1. TiO(SeO3) (P-1, triclinic): DFT-r2SCAN magnetic moment 0.00 μB per atom
2. tellurium dioxide (P3121, trigonal): DFT-r2SCAN magnetic moment 0.00 μB per atom
3. WSe2O7 (P1, triclinic): r2SCAN+rVV10 magnetic moment 0.00 μB per atom
4. ScTi2N3 (Immm, orthorhombic): DFT-r2SCAN magnetic moment 0.00 μB per atom